Calculated properties

Q: What does PBE give for LuSc2N3 [No. 71] (ε_[001] = +1.6%, uniaxial)?
A: The maximum first-shell N–neighbour separation r_max is 2.356 Å and the strain averaged over the two transverse directions is -0.282 %.

Q: What does r2SCAN give for HfTiSiGeO8 [No. 119]?
A: The theoretical band gap E_g is 3.38 eV.

When AlSb (F-43m) is measured, the band gap is 1.63 eV (300 K, bulk).
Q: What does PBE+D3(BJ) give for AlSb [F-43m]?
A: The theoretical band gap E_g is 1.23 eV.

Q: What does PBE give for LiBiSe2 [No. 99] (remark: doubtful: the gap is so narrow that the bands may be inverted)?
A: The direction-averaged hole mass m_h (harmonic mean) is 0.159 m₀.